Calculated properties

Q: What does PBE0 give for the Be_{B} defect (6-fold site) in α-boron (space group R3̄m, rhombohedral) (doped with 2.08% beryllium)?
A: The net magnetic moment of the simulation cell (spin only) is 1 μB and the largest single-site spin moment (m_max) is 0.252 μB.

Task: estimate the GGA-PBEsol result for the Co_{Hf} defect in OII-hafnium oxide (doped with 12.5% cobalt).
Answer: net magnetic moment of the simulation cell (spin only) 3 μB and largest single-site spin moment (m_max) 1.984 μB

Q: What does r²SCAN give for the F_{O} defect (site 1 of 4) in KLa₂TaO₆ (space group C2/m, monoclinic) (1 out of 24)?
A: The net magnetic moment of the simulation cell (spin only) is 1 μB and the largest single-site spin moment (m_max) is 0.048 μB.

Task: estimate the r²SCAN result for a neutral N vacancy in KC2N2I (space group C2/m) (24-atom cell).
Answer: net magnetic moment of the simulation cell (spin only) 1 μB and largest single-site spin moment (m_max) 0.606 μB

Q: What does r²SCAN give for a neutral Sn-on-Cd antisite in K2CdSn (space group Cmcm) (32-atom cell) (remark: doubtful: the moment doesn't fit the electron count, so bands are partly filled on this k-mesh)?
A: The net magnetic moment of the simulation cell (spin only) is 1.246 μB and the largest single-site spin moment (m_max) is 0.178 μB.

Q: What does LDA+U give for a neutral O vacancy (next to 1 Mn and 2 Pd) in MnPdO4 (space group C2/m) (36-atom cell) (remark: not the ground state)?
A: The net magnetic moment of the simulation cell (spin only) is 18 μB and the largest single-site spin moment (m_max) is 3.249 μB.

Task: estimate the r²SCAN result for the W_{Ga} defect in α-gallium oxide (1 out of 16).
Answer: net magnetic moment of the simulation cell (spin only) 2.926 μB

Task: estimate the GGA-PBEsol result for the Y_{Zr} defect (site 1 of 2) in ordered Hf₀.₂Zr₀.₈Co (space group P4/mmm, tetragonal) (1 out of 16) (remark: doubtful).
Answer: net magnetic moment of the simulation cell (spin only) 12.23 μB and largest single-site spin moment (m_max) 0.796 μB

Task: estimate the PBEsol+U result for Cu substituting for Al in rhombohedral BiAlO3 (space group R3c) (1 in 8).
Answer: net magnetic moment of the simulation cell (spin only) 2 μB and largest single-site spin moment (m_max) 0.930 μB

Task: estimate the vdW-DF2 result for In substituting for Zn (3-fold site) in MgZn2WO6 (space group R3) (1 in 8) (remark: doubtful: the moment doesn't fit the electron count, so bands are partly filled on this k-mesh).
Answer: net magnetic moment of the simulation cell (spin only) 0.834 μB and largest single-site spin moment (m_max) 0.193 μB

Q: What does r2SCAN+rVV10 give for the Ca_{In} defect in corundum-type indium oxide (1 out of 16)?
A: The net magnetic moment of the simulation cell (spin only) is 0.997 μB and the largest single-site spin moment (m_max) is 0.085 μB.

Task: estimate the r2SCAN+D4 result for the V_{In}× defect (next to 4 P) in In₂NP (space group Pmm2, orthorhombic) (24-atom host supercell) (remark: doubtful).
Answer: net magnetic moment of the simulation cell (spin only) 0.222 μB and largest single-site spin moment (m_max) 0.034 μB